r²SCAN+rVV10 predicts that trigonal Br7Rh3S (space group P3m1, No. 156) has a strain ε of the layer when freed from the bulk of -0.3 %, a bulk interlayer spacing of 5.89 Å and a shortest interlayer contact of 3.68 Å.
r²SCAN with HSE06 band edges predicts that the point defect H_{i} in tetragonal Cu2O4Sr (space group I41/a, No. 88) (at the chemical potentials of the host's decomposition phases) has an E_f(q = +1, E_F = E_VBM) of -0.79 eV, an E_f(q = 0, E_F = E_VBM) of 0.89 eV and an E_f(q = -1, E_F = E_VBM) of 3.71 eV.
HSE06 gives orthorhombic BaTe2(210) (space group Pnma, No. 62) (top layer Ba, then 2 Te, from the bulk band edges) an ionisation energy of 4.33 eV.
r²SCAN+rVV10 with HSE06 band edges gives the point defect Si_{Al} in rhombohedral AlSbTeZn (space group R3m, No. 160) a spectral width of the emission at room temperature (h⁺ capture, initial q = 0) of 0.25 eV.
r2SCAN gives trigonal O15Sr5Ta4(0001) (space group P-3c1, No. 165) (top layer Sr, then 3 O, from the bulk band edges) an electron affinity of 1.54 eV.
r²SCAN with HSE06 band edges predicts that Hf on Y's site in Y(BH4)3 (space group Fm-3c) has an E_ZPL (hole capture, initial charge 0) of 4.69 eV, a relaxation energy E_rel (hole capture, initial charge 0) of 0.54 eV, a mean phonon energy of the q → q + 1 hole-capture transition with q = 0 of 125 meV, a lower bound on the Huang–Rhys factor S for hole capture in charge state 0 of 4.3, a ΔE_b (classical, nonradiative hole capture, q = 0) of 8.00 eV and an E_em (radiative h⁺ capture, initial charge 0) of 4.15 eV.
r²SCAN+rVV10 with HSE06 band edges predicts that the point defect F_{Se} in monoclinic In6Se7 (space group P21/m, No. 11) (Wyckoff position 2e (0.16, 0.25, 0.49), at the chemical potential limit most favorable to the defect) has a defect formation energy at mid-gap of 0.51 eV.
r²SCAN+rVV10 with HSE06 band edges gives the point defect H_{i} in orthorhombic Be2Cl6Te7 (space group Pnnm, No. 58) a spectral width of the emission at room temperature (h⁺ capture, initial q = 0) of 0.40 eV.
r2SCAN gives the (101) surface of LaCrSe3 (space group Pnma) (ending in Se over La) a directionally averaged tensile surface stress of 1.0 N/m.
r²SCAN with HSE06 band edges gives Cr on Ga's site in monoclinic Ga2S3 (space group Cc) (site 4a at 0.16 0.4 0.49) a spectral width of the emission at room temperature (h⁺ capture, initial q = -1) of 0.35 eV.
HSE06 gives trigonal As2CaZn2(0001) (space group P-3m1, No. 164) (top layer Zn, then As, from the bulk band edges) an ionisation energy of 4.56 eV.
r²SCAN+rVV10 predicts that the (100) surface of Ba2LaInTe5 (space group Cmc21) (ending in half a plane of Ba2LaInTe5 over Ba2LaInTe5) has a height of occupied surface states above the valence-band maximum (VBM) of 0.16 eV and a directionally averaged tensile surface stress of 0.3 N/m.
r2SCAN predicts that the (100) surface of LaZnSbO (space group P4/nmm) (ending in LaZnSbO over LaZnSbO, from the bulk band edges) has an electron affinity of 3.14 eV.
r²SCAN with HSE06 band edges gives the point defect Va_{Si} in monoclinic Se3SiY (space group P21/c, No. 14) (in the growth limit that most favours this defect) (remark: further charges may be stable) an E_f(q = -4, E_F = E_VBM) of 8.97 eV.
r2SCAN predicts that the (110) surface of L12 MnZn3 (space group Pm-3m) (ending in half a plane of Zn over MnZn) has a directionally averaged tensile surface stress of 1.3 N/m.
HSE06 predicts that the point defect Va_{O} in monoclinic CdHgO2 (space group C2/m, No. 12) (remark: further charges may be stable; The perfect crystal gains by a distortion that a defect or a carrier set off in another calculation, so it is probably unstable at 0 K, and these numbers are for the undistorted form) has a luminescence band width at room temperature for capture of an electron by the defect with charge +1 of 0.35 eV.
r²SCAN with HSE06 band edges predicts that the point defect Va_{O} in monoclinic O11Se2V2 (space group C2/c, No. 15) (Wyckoff site 8f, x = 0.15, y = 0.12, z = 0.91) (remark: further charges may be stable) has a luminescence band width at room temperature for capture of an electron by the defect with charge +1 of 0.63 eV.
RPA+ on HSE06's orbitals predicts that Ag diffusing interstitially in bulk 2H-Se2W (singly positive) (remark: this method missed its lab check) has a hopping barrier within the (0 0 1) plane of 0.57 eV.
r²SCAN with HSE06 band edges predicts that the point defect Li_{Ca} in orthorhombic Ca2O4Sn (space group Pbam, No. 55) has a number of singly occupied orbitals in the +2 charge state of 1, a number of singly occupied orbitals in the +1 charge state of 0.00, a number of singly occupied orbitals in the 0 charge state of 1 and a number of singly occupied orbitals in the -1 charge state of 0.00.
r2SCAN gives tetragonal Al2Cu2Ni2TiZr(001) (space group P-4m2, No. 115) (top layer ZrAl, then NiCu) an E_vac − E_F of 3.80 eV.
r2SCAN predicts that monoclinic AlIn3N4(001) (space group Cm, No. 8) (top layer half a plane of In, then In and N and, on the other side, top layer half a plane of In, then N) has a mean surface energy γ of 2.10 J m-2 and a directionally averaged mean tensile surface stress f of 1.7 N/m.
r2SCAN predicts that the (001) surface of Sr2ScSbO6 (space group P21/c) (ending in 2 O over ScSb, from the bulk band edges) has an ionisation energy of 6.11 eV.
r²SCAN+rVV10 with HSE06 band edges predicts that N on O's site in C9H8O4S (space group P-1) (site 2i at 0.21 0.93 0.62, in equilibrium with the phases into which the crystal would decompose) (remark: further charges may be stable) has an E_f(q = -1, E_F = E_VBM) of 3.81 eV.
r²SCAN with HSE06 band edges gives the point defect Sn_{In} in monoclinic Cu2HgIn2S5 (space group Cm, No. 8) (2a site (0.59, 0, 0.61), most favorable growth conditions for the defect) a defect formation energy at mid-gap of 0.21 eV.
r2SCAN gives a neutral O vacancy in MgZn7O8 (space group Cm) (site 4b at 0.44 0.25 0.5, O-rich) a formation energy of 4.11 eV.
DD-RSH-CAM predicts that the point defect S_{i} in tetragonal AlCuS2 (space group P-4m2, No. 115) has a donor level (0/+1) above E_v of 0.29 eV, a donor level (0/+1) below E_c of 3.22 eV, an acceptor level (-1/0) above E_v of 2.25 eV, an acceptor level (-1/0) below E_c of 1.26 eV, a double acceptor level (-2/-1) above E_v of 2.61 eV and a double acceptor level (-2/-1) below E_c of 0.90 eV.
r²SCAN+rVV10 gives the point defect Va_{Se} (q = 0) in monoclinic Se7Sn5 (space group C2/m, No. 12) (2d site (0, 0.5, 0.5), under Se-rich conditions) a formation energy of 0.99 eV.
HSE06 gives a random alloy of Ga1.25Al0.75Se3 (space group Cc) a separation between the VBM and the conduction-band edge close to wave vector (0.36, 1, −0.37) of 2.66 eV, a bandgap to the lowest conduction state at the zone-edge wave vector (0.5, 0.5, −0.5) of 2.76 eV and a bandgap to the lowest conduction state at the zone-edge wave vector (0, 1, 0) of 2.94 eV.
r²SCAN with HSE06 band edges gives interstitial H in KGaH4 (space group Pnma) a number of singly occupied orbitals in the +1 charge state of 0.00, a number of singly occupied orbitals in the 0 charge state of 1 and a number of singly occupied orbitals in the -1 charge state of 0.00.
r²SCAN+U+rVV10 gives orthorhombic IOTi (space group Pmmn, No. 59) an E_exf of 16.5 meV/Å², an exfoliation energy of 39 meV/atom and a monolayer E_vac − E_VBM of 5.61 eV.
HSE06 gives the (001) surface of PrP3O9 (space group C2221) (ending in half a plane of O over O and PO3, from the bulk band edges) (remark: 4f levels left out) an electron affinity of 1.23 eV.
r²SCAN with HSE06 band edges gives interstitial H in Sr2TeF2 (space group I4/mmm) a number of singly occupied orbitals in the +1 charge state of 0.00, a number of singly occupied orbitals in the 0 charge state of 1 and a number of singly occupied orbitals in the -1 charge state of 0.00.